compound & space group & case & theory & remark & result \\
\hline
amorphous HfO$_{2}$ with 6.7 OH/nm² & - & reaction Hf(NMe2)4 → HfC8H24N4(H)* (in which the surface's O-H bond parts, with what it took from the surface in brackets; Hf(NMe2)4 = tetrakis(dimethylamido)hafnium) at a full inhibitor layer of ethanol (bound by EtOH + OH* → C2H5O* + H2O; 5.9 per nm²), less one molecule per cell,, 1.19 nm² cell & r2SCAN+rVV10 & not checked against measurements; a product has no bond to the surface, and might desorb; one patch of a glass that a learned potential made & reaction energy before product desorption, relative to the separated reactants -0.23 eV \\
alpha-Al$_{2}$O$_{3}$ & - & N$_\text{O}$ defect, charge +2, spin 1/2, about C1 symmetry, nucleus: Al with 5 O at 1.83 to 1.96 Å and 1 N at 2.11 Å, 2.11 Å from the atom with the most spin & r2SCAN on HSE06 geometries & - & quadrupole coupling constant C$_{Q}$(²⁷Al) 4.53 MHz; site spin magnetisation (Voronoi-cell integration) 0.003 electrons \\
diamond cubic Si & Fd-3m & C on Si's site next to interstitial O, charge 0, atom: C with 4 Si at 1.95 to 2.03 Å, part of the defect & PBEsol ΔSCF on r2SCAN geometries & such values missed their lab check; one k-point can split like atoms by about 0.3 eV & C 1s core-level shift with respect to C_Si in the 0 charge state -0.18 eV \\
N dangling bond with three Ga back bonds close to the interface of Al$_{2}$O$_{3}$ on (0001) GaN & - & 1.1 Å into the GaN from interface 2, the N face, (000-1), of GaN against Al2O3, total charge 0, reaction: among the atoms of N• + H2, a step that breaks N-H and forms N-H & LC-ωPBE & one path at one site in one model; the dangling bond's spin starts on another atom; not checked against measurements & energy difference between final and initial states, E$_{f}$ − E$_{i}$ 0.00 eV \\
MoSi2 & I4/mmm & stacking fault on (110), with a shift of 1/4[1-11], under 2% compressive biaxial strain in the plane & DFT-r2SCAN & rough & excess volume per unit fault area, ΔV/A -0.05 Å \\
α-cristobalite SiO2(101) with 4.9 single silanols per nm², after adsorbing 1.2 HF per nm² & - & removal of one surface atom as H2O(g), 1.63 nm² cell & r2SCAN+rVV10 & not checked against measurements; an upper bound & energy required for removal at the least strongly held site found, any ligands being taken from the surface 0.72 eV \\
gas-phase dissociation Hguan⁺ → guan + H⁺ & - & parent molecule: N,N'-diisopropyl-N'',N''-dimethylguanidine, guan: the neutral radical of the N,N'-diisopropyl-2-dimethylamidoguanidinato ligand & ωB97M-V//ωB97X-D3(BJ) & not checked against measurements & dissociation energy D_0 10.44 eV \\
O vacancy with 2 added H atoms near the amorphous Al$_{2}$O$_{3}$/amorphous SiO$_{2}$ interface & - & 2.1 Å into the amorphous Al2O3 from interface 1 & TASK & one site in one model; the passivant doesn't stay bonded at the defect; an unsure charge correction; the same calculation in HSE06 missed its lab check & (+4/+2) charge transition level above the VBM of amorphous Al$_{2}$O$_{3}$ 1.09 eV \\
wurtzite GaN doped with 8.33% La on the cation sites & - & (0001) film at +2% biaxial strain, one quasi-random Ga44La4N48 cell & r2SCAN+rVV10 & not checked against measurements & k_t² 3.7 % \\
dissociative electron ionisation of an isolated TaI$_{5}$ molecule into TaI$_{4}$⁺, atomic iodine and 2 outgoing electrons & - & - & CCSD(T)//ωB97X-D3(BJ) & not checked against measurements & reaction threshold energy from thermochemistry at 0 K 8.40 eV \\
initially bare Al(100), after adsorbing 6.3 F per nm² & - & reaction F(g) → F(surface), 1.27 nm² cell & rev-vdW-DF2//r2SCAN+rVV10 & r2SCAN+rVV10 missed its lab check; a rebuilt layer, which a real surface needn't reach & coverage-averaged reaction energy, 0 → this coverage -5.70 eV \\
H atom transfer from adsorbed W(CH$_{3}$) to the Si-terminated (112) surface of tetragonal WSi$_{2}$, leaving W(CH$_{2}$)* & - & - & optB88-vdW//rev-vdW-DF2 & this method puts whole depositions too far uphill & surface reaction energy ΔE, each adsorbate in its own cell 0.01 eV \\
the reaction CH3C(CH)O* → CH3C(C)O* + H* on Ni(111) & - & - & harmonic transition-state theory on optB88-vdW//rev-vdW-DF2 & the same calculation in rev-vdW-DF2 missed its lab check on barriers & log10 of the forward rate constant in s⁻¹ at 200 °C 7.4; log10 of the forward rate constant in s⁻¹ at 300 °C 8.5; log10 of the forward rate constant in s⁻¹ at 400 °C 9.2; log10 k$_{b}$ (s⁻¹ per site, unit coverages) at 300 °C 7.9 \\
bare Mo(110) slab & - & surface Mo atom (bonded to 10 Mo, and to Cl and Ti of the adsorbate; 0.1 Å above the adsorbate-free surface's top heavy atom; one of 2 alike) beside the adsorbed product of the step TiCl2* → TiCl* + Cl* (earlier: TiCl4 dissociates at its bond to Cl, then the fragment gives Cl to the face), coverage 0.89 per nm² & r2SCAN ΔSCF on r2SCAN+rVV10 geometries & its lab check passed, but had no case like this; the product may have lower forms & Mo 3d5/2 XPS peak position on a Fermi-referenced binding-energy scale calibrated with one measured line 227.77 eV; Mo 3d5/2 chemical shift referenced to the substrate's own Mo 3d5/2 line -0.13 eV; Mo 3d5/2 initial-state shift vs. the substrate line -0.04 eV; Mo 3d5/2 core-level shift from the substrate line (final-state part only) -0.09 eV \\
Si at the Mo/TiN coincidence phase boundary, (110) plane of Mo against the N-terminated (111) plane of TiN & - & one solute atom per 0.98 nm², matched at 14:13 surface cells, rotated by 0.8°, TiN strained by 0.2% and -2.7% & DFT-r2SCAN & this method missed its lab check; an idealized interface, with no sites tried inside the TiN; the fracture surfaces are metastable & Δ(2γ_int) per solute atom in the Rice-Wang model, solute on the Mo fracture surface (negative = embrittling) -1.35 eV; change in work of separation per area for cleavage that leaves the solute on molybdenum -0.22 J m-2 \\
antipolar orthorhombic HfO$_{2}$ (Pbca) with 6.25% of the cations replaced by Y and 3.12% of the anions by F & - & stress-free, one quasi-random Hf30Y2O62F2 cell & r2SCAN+rVV10 & - & average volume per cation 33.28 Å³ \\
tetragonal Hf$_{0.5}$Zr$_{0.5}$O$_{2}$ (P42/nmc) whose cation sites are 6.25% Al and 6.25% Y and whose O sites are 3.12% vacant for charge compensation & - & stress-free, one quasi-random Hf14Zr14Al2Y2O62 cell & DFT-HSE06 & not checked against measurements; the tetragonal cell is distorted, and is tetragonal only on average & direction-averaged optical permittivity 4.39 \\
pair of neutral Sb and W atoms in vacuum & - & lowest electronic state found, head-on collision, by centre-of-mass energy & scalar-relativistic ωB97M-V & not checked against measurements & closest-approach distance at 300 eV 0.993 Å; closest-approach distance at 1000 eV 0.744 Å; closest-approach distance at 3000 eV 0.549 Å \\
reaction CuO(cod)* → Cu(cod)* + O* on Cu(111) & - & cod: 1,5-cyclooctadiene & harmonic transition-state theory on optB88-vdW//rev-vdW-DF2 & the same calculation in rev-vdW-DF2 missed its lab check on barriers; the saddle has no imaginary mode on a rigid slab & log10 of the forward rate constant in s⁻¹ at 200 °C 11.3; log10 of the forward rate constant in s⁻¹ at 300 °C 11.6; log10 of the forward rate constant in s⁻¹ at 400 °C 11.7; log10 k$_{b}$ (s⁻¹ per site, unit coverages) at 300 °C 13.0 \\
gas-phase reaction AlH2(MeCp) → AlH(MeCp) + H & - & - & ωB97M(2)//PBE0-D3(BJ) & not checked against measurements & Δ$_{r}$H(298 K) 337.7 kJ mol⁻¹ \\
Br-loss channel forming C$_{2}$F$_{5}$⁻ in DEA to gaseous C$_{2}$F$_{5}$Br & - & parent molecule: bromopentafluoroethane & ωB97M-V//ωB97X-D3(BJ) & not checked against measurements & reaction threshold energy from thermochemistry at 0 K 0.95 eV \\
a-Si$_{3}$N$_{4}$ with 4.3 NH$_{2}$/nm² and 4.3 NH/nm² & - & reaction N-H* + MoO2Cl2 → N-MoO2Cl* + HCl at a full inhibitor layer of butylamine (bound by BuNH2 → C4H11N*; 1.7 per nm²), less one molecule per cell,, 1.16 nm² cell, gas at 10 Pa & transition-state theory on rev-vdW-DF2//r2SCAN+rVV10 & not checked against measurements; from a constrained structure, not a true saddle; its edge-sharing tetrahedra may be unusually reactive; one patch of a glass that a learned potential made; the products lie above the transition state; the slab has a lower form; with estimated vibrations & log10 of the net turnover frequency in s⁻¹ at 250 °C, neglecting competing reactions 4.2; log10 of the net turnover frequency in s⁻¹ at 400 °C, neglecting competing reactions 4.1; log10 of the net turnover frequency in s⁻¹ at 550 °C, neglecting competing reactions 4.0 \\
rutile GeO$_{2}$ & P4$_{2}$/mnm & Al$_\text{Ge}$ defect & DFT-r2SCAN & - & nearest-neighbor Al-O distance (charge state 0) 1.83 Å; Al displacement from the ideal lattice site, charge state 0 0.08 Å \\
gaseous TaBr5 & - & name: tantalum pentabromide & ωB97M-V without VV10//ωB97X-D3(BJ) & not checked against measurements & isotropic static electronic polarizability 23.2 Å³ \\
amorphous indium gallium zinc oxide with an atomic ratio of In:Ga:Zn = 2:1:2 & - & O atom (bonded to 3 In and 1 Zn; 2.60 Å from the defect) at an O vacancy holding one H (charge -1; as H on metal; the missing O was bonded to 3 In and 1 Ga; nearest metals Ga at 1.6 Å, In at 2.2 Å, In at 2.4 Å, In at 2.5 Å and Ga at 3.4 Å) & LAK on r2SCAN geometries & such values missed their lab check; a learned potential made the glass; the structure isn't a minimum in HSE06; it may ionize in a larger cell; metals trap two of the electrons, and in HSE06 such forms are almost never as stable as charge +1 & ¹⁷O NMR quadrupolar coupling parameter C_Q -1.47 MHz \\
periclase (MgO) & - & La$_\text{Mg}$ defect, charge +1, no free-carrier scattering, 1e20 defects/cm³ & r2SCAN + T-matrix and Boltzmann transport & this method missed its lab check on dopants that give free carriers & κ$_{lat}$ at 300 K with the defects modeled as pure mass disorder 43.0 W/mK \\
polar Pca2₁ HfO$_{2}$ with cation-site fractions of 6.25% Gd and 6.25% Ta & - & stress-free, one quasi-random Hf28Gd2Ta2O64 cell, uniform polarization reversal with oxygen crossing the cation planes, through Pbcm & DFT (LDA) & the same calculation in r2SCAN+rVV10 missed its lab check; real films switch at far lower fields & intrinsic switching field from the maximum slope of the energy path, forward 18.6 MV/cm; intrinsic coercive field for backward switching, from the steepest slope of the energy path 18.5 MV/cm \\
SiCl$_{2}$CH$_{2}$CHCH$_{2}$ adsorbed at the Si-terminated (011) face of MnP-structured RhSi, with axes b < a < c & - & - & rev-vdW-DF2 & some starts fell apart, so it may be short-lived & shortest interfacial C–Rh bond, adsorbate C to surface Rh 2.23 Å; shortest interfacial C–Si bond, adsorbate C to surface Si 1.92 Å; shortest interfacial Si–Rh bond, adsorbate Si to surface Rh 2.30 Å; d$_{min}$(Si_ads-Si_surf) 2.93 Å; shortest interfacial Cl–Si bond, adsorbate Cl to surface Si 2.37 Å; longest carbon-carbon bond length in the adsorbate 1.53 Å \\
W–C$_{2}$H$_{5}$ bond cleavage in adsorbed W(C$_{2}$H$_{5}$), giving W* + C$_{2}$H$_{5}$*, on W(110) & - & - & rev-vdW-DF2 & this method missed its lab check & barrier height from the adsorbed reactant to the transition state 0.37 eV \\
Sn adatom on free-standing single-layer 1H-MoS$_{2}$ with a 21.8° tilt boundary of 5- and 7-fold rings containing Mo-Mo bonds & - & - & RPBE on r2SCAN+rVV10 geometries & the same calculation in r2SCAN+rVV10 missed its lab check & binding energy at the global-minimum site with respect to the free atom, positive if bound 2.60 eV; relative energy of the permeation transition state (reference: isolated atom) 0.58 eV; energy at the most stable site relative to an adatom on the pristine sheet -1.97 eV; transition-state energy of through-layer migration, adatom on the pristine layer as reference 1.21 eV \\
amorphous indium gallium zinc oxide with an atomic ratio of In:Ga:Zn = 1:4:1 & - & In atom (neighbours O at 2.08, 2.10, 2.12, 2.18, 2.21 and 2.51 Å; nearest metal Ga at 2.80 Å; 2.24 Å from the defect) at an O vacancy (charge +1; the missing O was bonded to 1 In and 2 Ga; nearest metals Ga at 1.5 Å, Ga at 1.8 Å, In at 2.2 Å, Ga at 3.4 Å and In at 3.4 Å) & DFT-r2SCAN & a learned potential made the glass; this form is never the stable one in HSE06 & s-orbital spin population in the atom's PAW sphere -0.002 electrons; p spin population ρ$_{p}$ inside the atom's PAW sphere -0.002 electrons; local d spin magnetization in the PAW sphere 0.001 electrons \\
hcp Ru(0001)–B–Ru(0001) junction with 7 B atoms per nm² & - & listed from the bottom up, close-packed rows parallel & DFT-r2SCAN & this method missed its lab check; an idealized interface & separation energy per unit area at the weakest plane 5.12 J m-2 \\